Calculated properties

compound & symmetry & functional & phonon-limited resistivity at 300 K [μΩ cm] \\
\hline
Th$_{2}$Pd intermetallic & I4/mcm, #140 & r2SCAN & 51 \\